compound  symmetry  method  distance to the next valence band of its spin [eV]
Ca5MnSe6  C2/m  r2SCAN+rVV10  0.00